Simulation summary

Q: What does SevenNet-0 (machine-learned potential) give for monoclinic ordered AlP₀.₇₅As₀.₂₅ (#8)?
A: The lowest zone-center optical phonon frequency (negative if imaginary) is 98.31 cm^-1.

Q: What does PBEsol+D3(BJ) give for a sheet of BP?
A: The lowest zone-center optical phonon frequency (negative if imaginary) is 298.4 cm^-1.

Q: What does PBE give for cubic CsHgCl3 (Pm-3m) (-0.75% uniaxial strain along [110])?
A: The lowest zone-center optical phonon frequency (negative if imaginary) is 34.82 cm^-1.

Q: What does r2SCAN give for TiAgAl2 (P4/mmm)?
A: The lowest zone-center optical phonon frequency (negative if imaginary) is 149.5 cm^-1.